DFT results

Compound  Space group  System  Method  Result
GeSc₂Te₄  -  two-dimensional crystal, uniaxial Δa/a0 = +0.8%, with a the shortest lattice vector  PET-OMat-S (machine-learned potential)  total energy per atom referenced to zero strain 0.333 meV/atom; uniaxial stress as force per unit width (positive for tension) 0.620 N/m
MoAg  R3̄m, no. 166  -  PET-OMat-S (machine-learned potential)  energy per atom referenced to the P21/m structure 132.4 meV/atom
ordered Si₀.₅Ge₀.₅  Imm2, no. 44  -  DFT-PBEsol  modulus of rigidity (Hill average) 56.73 GPa; Hill Young's modulus EH 138.0 GPa; isotropic Poisson ratio (VRH) 0.216; estimated Vickers hardness (empirical correlation) 8.567 GPa; isotropic aggregate VP 6.314 km s⁻¹
Fe2Co3Ni3  P4mm  -2.25% uniaxial strain along [110]  DFT-PBEsol  mean ε_trans 0.643 %